PZT 25/75 (space group No. 107) by r²SCAN (remark: signs depend on the cell's orientation) -> Pockels coefficient r51 -24.2 pm/V, Pockels coefficient r13 -7.54 pm/V, Pockels coefficient r33 -3.84 pm/V
Ba2CuTeO6 (space group No. 2) by r²SCAN -> average frequency weighted by the Ba partial VDOS 99 1/cm, average frequency weighted by the Cu partial VDOS 199 1/cm, average frequency weighted by the Te partial VDOS 253 1/cm, average frequency weighted by the O partial VDOS 393 1/cm
V3Si2O8 (space group No. 7) by r2SCAN+U and HSE06 -> strongest IR peak position 861 1/cm, infrared intensity I_IR of the strongest IR-active phonon 1754 km/mol, IR intensity summed over all modes 15741 km/mol, ω_LO,max 1060 1/cm
ScInSe3 (space group Cmc21), holes by HSE06 + SOC -> absolute Seebeck coefficient S(T = 600 K) at doping level N = 1e+18 cm⁻³ 555 μV K⁻¹, absolute Seebeck coefficient S(T = 600 K) at doping level N = 1e+19 cm⁻³ 358 μV K⁻¹, absolute Seebeck coefficient S(T = 600 K) at doping level N = 1e+20 cm⁻³ 176 μV K⁻¹, absolute Seebeck coefficient S(T = 600 K) at doping level N = 1e+21 cm⁻³ 63 μV K⁻¹
AgAu2F12 (space group No. 2) by HSE06 -> optical dielectric constant 3.05, optical index n 1.75, n_max − n_min 0.110, reflectivity below the band gap 0.074, electronic polarisability 19.7 Å³ per formula unit
Cs2IrBr4Cl2 (space group I4/mmm) by r2SCAN+rVV10 -> 298 K rms displacement ⟨u_c²⟩^(1/2) of chlorine atoms 0.147 angstrom, rms displacement of Cl perpendicular to c at 298 K 0.179 angstrom
double perovskite Sr2LaBiO6 by r²SCAN -> average frequency weighted by the Sr partial VDOS 126 1/cm, average frequency weighted by the La partial VDOS 143 1/cm, average frequency weighted by the Bi partial VDOS 161 1/cm, average frequency weighted by the O partial VDOS 347 1/cm
ZnTaO3F (space group P-1) by r²SCAN -> strongest IR peak position 570 1/cm, infrared intensity I_IR of the strongest IR-active phonon 1310 km/mol, IR intensity summed over all modes 4859 km/mol, ω_LO,max 1015 1/cm
lead(II) zirconate (space group No. 32), free carriers (electrons) by r2SCAN + SOC -> (PF/τ)_max (300 K) 8.0 ×10¹⁰ W/(m K² s), (PF/τ)_max (600 K) 21 ×10¹⁰ W/(m K² s), (PF/τ)_max (900 K) 34 ×10¹⁰ W/(m K² s)
SrScIrO6 (space group No. 149) by r²SCAN -> 298 K rms displacement ⟨u_c²⟩^(1/2) of oxygen atoms 0.112 angstrom, rms displacement of O perpendicular to c at 298 K 0.101 angstrom
Mg30CdZnO32 (space group No. 123), evaluated at temperature T = 600 K by r²SCAN -> median heat-carrier MFP 99 nm, median speed of heat-carrying phonons 5.8 km/s, median τ of heat-carrying phonons 19 ps
CuAlTeS (space group No. 24) by r²SCAN -> mean force-constant self-term for Cu 54 N/m, mean force-constant self-term for Al 161 N/m, mean force-constant self-term for Te 151 N/m, mean force-constant self-term for S 138 N/m